Simulation summary

With optB88-vdW//r2SCAN+rVV10, we obtain for the reaction BuSH → SBu* + H* (by S-H scission, opening one of the surface's Si-Si bonds; BuSH = butanethiol) on Cl/Si(100)-(2×1) at one Cl per dimer atom (supercell area of 1.18 nm²) (remark: not checked against measurements) a reaction energy with the products still adsorbed, referenced to the separated reactants of -0.11 eV.